DFT results

monoclinic CuAgF₄ (space group P2₁/c) by PBE+D3(BJ) => formation energy per atom -1.24 eV atom⁻¹
tetragonal HZO (space group I4₁/a) by WC (remark: doubtful: it includes the strain energy of another functional's geometry) => formation energy per atom -3.52 eV atom⁻¹
monoclinic Pt₂Pd₂GeSi₃ (space group Pm) by WC (remark: doubtful: it includes the strain energy of another functional's geometry) => formation energy per atom -0.61 eV atom⁻¹
monoclinic Al₅GaSb₅As (space group Pm) by SevenNet-l3i5 (machine-learned potential) => formation energy per atom -0.20 eV atom⁻¹
RuNi2Si6 (space group I4/mmm) by PET-OMat-S (machine-learned potential) => formation energy per atom -0.36 eV atom⁻¹
trigonal TiPBr (space group P3m1), 2D sheet, 1 layer by DFT (LDA) (remark: doubtful: it includes the strain energy of another functional's geometry) => formation energy per atom -0.92 eV atom⁻¹
In5AlGa2Te8 (space group C2) by DFT (LDA) => formation energy per atom -0.22 eV atom⁻¹
orthorhombic ZnCdO₂ (space group Cmmm) by PBE+D3(BJ) => formation energy per atom -1.18 eV atom⁻¹
monoclinic ScB₂N₃ (space group C2/m) by SevenNet-0 (machine-learned potential) => formation energy per atom -1.24 eV atom⁻¹
triclinic Ge₂PbSiN₄O₂ (space group P1) by MACE-MPA-0+D3(BJ) (machine-learned potential) => formation energy per atom -0.66 eV atom⁻¹
tetragonal AlIn₂As₃ (space group I-4m2) by DFT-r2SCAN => formation energy per atom -0.46 eV atom⁻¹
monoclinic Bi₄O₄I₃Br (space group Pm) by SevenNet-0 (machine-learned potential) (remark: doubtful: it relaxed to a cell whose proportions differ from the given one's by over 8%) => formation energy per atom -1.00 eV atom⁻¹
HfTa2NbC4 (space group Cmmm) by MACE-MPA-0 (machine-learned potential) => formation energy per atom -0.75 eV atom⁻¹
tetragonal Al₄Ba (space group I4/mmm) by DFT-PBEsol => formation energy per atom -0.24 eV atom⁻¹; vs observed: formation enthalpy -28 kcal/mol, or -0.243 eV/atom (298 K)
La2TeSO2 (space group Aem2) by MACE-MPA-0 (machine-learned potential) => formation energy per atom -2.63 eV atom⁻¹
Ta2O5 (space group Pmmn) by DFT-r2SCAN => formation energy per atom -3.10 eV atom⁻¹; vs observed: Ta2O5 (phase not stated): formation enthalpy -2050 kJ/mol (293 K)